DFT results

Mg2PN3 in Cmc21
functional: DD-r2SCANH
calculated smallest direct gap: 6.842 eV

ZnCdCl4 in P2221
functional: HSE06
calculated smallest direct gap: 4.969 eV

NaN3 in C2/m
functional: DD-PBE0
calculated smallest direct gap: 7.895 eV

As1 Mg1 Rb1 in P4/nmm, same cell size and shape as RbMgP
functional: HSE06
calculated smallest direct gap: 2.202 eV